[r2SCAN meta-GGA] Ga-Zn-O in the amorphous phase (Ga:Zn at. ratio 2:1), Ga atom (bonded to 4 O and 1 H; to 4 O without the defect; 2.17 Å from the defect) at an O vacancy with one H 3.4 Å away (charge +1; as H on metal; the missing O was bonded to 2 Ga and 1 Zn; the metals nearest to the vacant site are Ga at 1.7 Å, Ga at 2.0 Å, Zn at 2.1 Å, Ga at 3.3 Å and Zn at 3.4 Å) (remark: not checked against measurements; a learned potential made the glass; without the cell's charged background, about 0.2 eV higher per unit of positive charge; with the core hole its sign may differ): initial-state Ga 1s binding-energy shift (relative to its element's mean in the defect-free film) = 0.31 eV, initial-state Ga 1s binding-energy shift (relative to the same atom without the defect) = 0.04 eV
[r2SCAN meta-GGA] amorphous In-Ga oxide (In:Ga = 1:1), Ga atom (bonded to 4 O; 3.00 Å from the defect) at interstitial H (charge -1; as a hydroxyl; nearest metals Ga at 2.4 Å, In at 2.5 Å, In at 2.6 Å, Ga at 2.6 Å and Ga at 2.8 Å) (remark: not checked against measurements; a learned potential made the glass; it may ionize in a larger cell; metals trap two of the electrons, and in HSE06 such forms are almost never as stable as charge +1; includes a lasting rearrangement of the glass; without the cell's charged background, about 0.2 eV higher per unit of positive charge; with the core hole its sign may differ): initial-state Ga 1s binding-energy shift (relative to its element's mean in the defect-free film) = -0.14 eV, initial-state Ga 1s binding-energy shift (relative to the same atom without the defect) = 0.25 eV
[r2SCAN meta-GGA] amorphous InGaZnO4 of low density (5.53 g/cm³), Ga atom (bonded to 4 O; 3.43 Å from the defect) at an O vacancy with one H 2.7 Å away (charge -1; as H on metal; the missing O was bonded to 1 Ga and 2 Zn; the metals nearest to the vacant site are Ga at 1.4 Å, Zn at 1.8 Å, Ga at 2.9 Å, Zn at 3.4 Å and Ga at 3.7 Å) (remark: not checked against measurements; a learned potential made the glass; metals trap two of the electrons, and in HSE06 such forms are almost never as stable as charge +1; without the cell's charged background, about 0.2 eV higher per unit of positive charge; with the core hole its sign may differ): initial-state Ga 1s binding-energy shift (relative to its element's mean in the defect-free film) = 0.16 eV, initial-state Ga 1s binding-energy shift (relative to the same atom without the defect) = -0.06 eV
[r2SCAN meta-GGA] Ga-Zn-O in the amorphous phase (Ga:Zn at. ratio 1:2), Ga atom (bonded to 4 O; 2.56 Å from the defect) at interstitial H (charge -1; as a hydroxyl; nearest metals Zn at 2.4 Å, Ga at 2.6 Å, Zn at 2.6 Å, Ga at 2.6 Å and Zn at 3.0 Å) (remark: not checked against measurements; a learned potential made the glass; metals trap two of the electrons, and in HSE06 such forms are almost never as stable as charge +1; without the cell's charged background, about 0.2 eV higher per unit of positive charge; with the core hole its sign may differ): initial-state Ga 1s binding-energy shift (relative to its element's mean in the defect-free film) = 0.29 eV, initial-state Ga 1s binding-energy shift (relative to the same atom without the defect) = 0.07 eV
[r2SCAN meta-GGA] amorphous In-Ga oxide (In:Ga = 2:1), Ga atom (bonded to 4 O; 3.70 Å from the defect) at interstitial H (charge -1; as H on metal; nearest metals In at 1.9 Å, In at 2.3 Å, Ga at 3.0 Å, Ga at 3.1 Å and In at 3.2 Å) (remark: not checked against measurements; a learned potential made the glass; usually not the lowest form at this charge; without the cell's charged background, about 0.2 eV higher per unit of positive charge; with the core hole its sign may differ): initial-state Ga 1s binding-energy shift (relative to its element's mean in the defect-free film) = 0.09 eV, initial-state Ga 1s binding-energy shift (relative to the same atom without the defect) = -0.04 eV
[r2SCAN meta-GGA] amorphous In-Ga-Zn oxide (In:Ga:Zn = 1:4:1), Ga atom (bonded to 4 O; 3.33 Å from the defect) at an O vacancy holding two H (charge 0; as two H on metals; the missing O was bonded to 3 Ga and 1 Zn; nearest metals Ga at 1.7 Å, Ga at 2.0 Å, Ga at 2.4 Å, Zn at 2.7 Å and Ga at 3.5 Å) (remark: not checked against measurements; a learned potential made the glass; with the core hole its sign may differ): initial-state Ga 1s binding-energy shift (relative to its element's mean in the defect-free film) = -0.43 eV, initial-state Ga 1s binding-energy shift (relative to the same atom without the defect) = 0.08 eV
[r2SCAN meta-GGA] Ga-Zn-O in the amorphous phase (Ga:Zn at. ratio 5:1), Ga atom (bonded to 4 O; 3.02 Å from the defect) at interstitial H (charge +1; as a hydroxyl; nearest metals Ga at 2.4 Å, Ga at 2.4 Å, Ga at 2.8 Å, Ga at 3.0 Å and Ga at 3.1 Å) (remark: not checked against measurements; a learned potential made the glass; without the cell's charged background, about 0.2 eV higher per unit of positive charge; with the core hole its sign may differ): initial-state Ga 1s binding-energy shift (relative to its element's mean in the defect-free film) = -0.25 eV, initial-state Ga 1s binding-energy shift (relative to the same atom without the defect) = 0.15 eV
[r2SCAN meta-GGA] In-Ga-O in the amorphous phase (In:Ga at. ratio 3:1), Ga atom (bonded to 4 O; 3.73 Å from the defect) at interstitial H (charge -1; as a hydroxyl; nearest metals In at 2.5 Å, Ga at 2.7 Å, In at 2.8 Å, In at 2.8 Å and In at 3.1 Å) (remark: not checked against measurements; a learned potential made the glass; metals trap two of the electrons, and in HSE06 such forms are almost never as stable as charge +1; without the cell's charged background, about 0.2 eV higher per unit of positive charge; with the core hole its sign may differ): initial-state Ga 1s binding-energy shift (relative to its element's mean in the defect-free film) = -0.36 eV, initial-state Ga 1s binding-energy shift (relative to the same atom without the defect) = -0.06 eV
[r2SCAN meta-GGA] amorphous In-Ga oxide (In:Ga = 1:2), Ga atom (bonded to 5 O; 3.42 Å from the defect) at an O vacancy (charge 0; the missing O was bonded to 3 Ga; nearest metals Ga at 1.5 Å, In at 2.2 Å, Ga at 2.8 Å, Ga at 2.9 Å and Ga at 3.4 Å) (remark: not checked against measurements; a learned potential made the glass; with the core hole its sign may differ): initial-state Ga 1s binding-energy shift (relative to its element's mean in the defect-free film) = 0.01 eV, initial-state Ga 1s binding-energy shift (relative to the same atom without the defect) = -0.05 eV
[r2SCAN meta-GGA] non-crystalline In–Ga–Zn oxide with [In]:[Ga]:[Zn] = 4:2:3, Ga atom (neighbours O at 1.84, 1.86 and 1.89 Å; H at 1.52 Å; nearest metal In at 3.05 Å; 1.52 Å from the defect) at an O vacancy with one H 2.2 Å away (charge -1; as H on metal; the missing O was bonded to 2 In and 2 Ga; the metals nearest to the vacant site are In at 1.5 Å, Zn at 1.7 Å, In at 2.3 Å, Ga at 2.8 Å and Ga at 3.7 Å) (remark: not checked against measurements; a learned potential made the glass; metals trap two of the electrons, and in HSE06 such forms are almost never as stable as charge +1; without the cell's charged background, about 0.2 eV higher per unit of positive charge; with the core hole its sign may differ): initial-state Ga 1s binding-energy shift (relative to its element's mean in the defect-free film) = 0.07 eV, initial-state Ga 1s binding-energy shift (relative to the same atom without the defect) = -0.20 eV
[r2SCAN meta-GGA] non-crystalline In–Ga–Zn oxide with [In]:[Ga]:[Zn] = 1:3:6, Ga atom (neighbours O at 1.83, 1.88 and 1.94 Å; H at 1.57 Å; nearest metal Zn at 3.04 Å; 1.57 Å from the defect) at an O vacancy with one H 4.2 Å away (charge -1; as H on metal; the missing O was bonded to 1 Ga and 3 Zn; the metals nearest to the vacant site are Zn at 1.4 Å, Zn at 1.4 Å, Zn at 1.6 Å, Zn at 3.4 Å and Zn at 3.4 Å) (remark: not checked against measurements; a learned potential made the glass; metals trap two of the electrons, and in HSE06 such forms are almost never as stable as charge +1; without the cell's charged background, about 0.2 eV higher per unit of positive charge; with the core hole its sign may differ): initial-state Ga 1s binding-energy shift (relative to its element's mean in the defect-free film) = 0.03 eV, initial-state Ga 1s binding-energy shift (relative to the same atom without the defect) = -0.09 eV
[r2SCAN meta-GGA] amorphous In-Ga-Zn oxide (In:Ga:Zn = 2:1:3), Ga atom (bonded to 4 O; 3.58 Å from the defect) at an O vacancy holding two H (charge 0; as two H on metals; the missing O was bonded to 1 Ga and 3 Zn; nearest metals Zn at 1.9 Å, Zn at 2.0 Å, Zn at 2.5 Å, Ga at 3.2 Å and Zn at 3.3 Å) (remark: not checked against measurements; a learned potential made the glass; with the core hole its sign may differ): initial-state Ga 1s binding-energy shift (relative to its element's mean in the defect-free film) = -0.23 eV, initial-state Ga 1s binding-energy shift (relative to the same atom without the defect) = -0.02 eV
[r2SCAN meta-GGA] non-crystalline In–Ga–Zn oxide with [In]:[Ga]:[Zn] = 3:2:1, Ga atom (bonded to 5 O; 3.59 Å from the defect) at interstitial H (charge +1; as a hydroxyl; nearest metals Zn at 2.3 Å, In at 2.4 Å, In at 2.6 Å, In at 2.7 Å and In at 3.5 Å) (remark: not checked against measurements; a learned potential made the glass; without the cell's charged background, about 0.2 eV higher per unit of positive charge; with the core hole its sign may differ): initial-state Ga 1s binding-energy shift (relative to its element's mean in the defect-free film) = -0.08 eV, initial-state Ga 1s binding-energy shift (relative to the same atom without the defect) = 0.05 eV
[r2SCAN meta-GGA] In-Ga-O in the amorphous phase (In:Ga at. ratio 1:5), Ga atom (bonded to 4 O; to 5 O without the defect; 2.56 Å from the defect) at an O vacancy (charge +2; the missing O was bonded to 3 Ga; nearest metals Ga at 2.2 Å, Ga at 2.6 Å, Ga at 2.9 Å, Ga at 3.1 Å and Ga at 3.1 Å) (remark: not checked against measurements; a learned potential made the glass; without the cell's charged background, about 0.2 eV higher per unit of positive charge; with the core hole its sign may differ): initial-state Ga 1s binding-energy shift (relative to its element's mean in the defect-free film) = 0.55 eV, initial-state Ga 1s binding-energy shift (relative to the same atom without the defect) = 0.45 eV
[r2SCAN meta-GGA] amorphous Ga2O3 (a-Ga2O3), Ga atom (with a share of the trapped electrons; neighbours O at 1.91, 1.95 and 1.97 Å; nearest metal Ga at 2.50 Å; 1.67 Å from the defect) at an O vacancy holding one H (charge -1; as H on metal; the missing O was bonded to 3 Ga; nearest metals Ga at 1.7 Å, Ga at 1.9 Å, Ga at 2.1 Å, Ga at 3.1 Å and Ga at 3.3 Å) (remark: not checked against measurements; a learned potential made the glass; metals trap two of the electrons; includes a lasting rearrangement of the glass; without the cell's charged background, about 0.2 eV higher per unit of positive charge; with the core hole its sign may differ): initial-state Ga 1s binding-energy shift (relative to its element's mean in the defect-free film) = 0.32 eV, initial-state Ga 1s binding-energy shift (relative to the same atom without the defect) = 0.43 eV
[r2SCAN meta-GGA] non-crystalline In–Ga–Zn oxide with [In]:[Ga]:[Zn] = 4:1:1, Ga atom (bonded to 4 O; 3.20 Å from the defect) at an O vacancy holding one H (charge +1; as H on metal; the missing O was bonded to 2 In, 1 Ga and 1 Zn; nearest metals Ga at 1.6 Å, Zn at 2.1 Å, In at 2.4 Å, In at 2.5 Å and Ga at 3.2 Å) (remark: not checked against measurements; a learned potential made the glass; without the cell's charged background, about 0.2 eV higher per unit of positive charge; with the core hole its sign may differ): initial-state Ga 1s binding-energy shift (relative to its element's mean in the defect-free film) = 0.17 eV, initial-state Ga 1s binding-energy shift (relative to the same atom without the defect) = 0.14 eV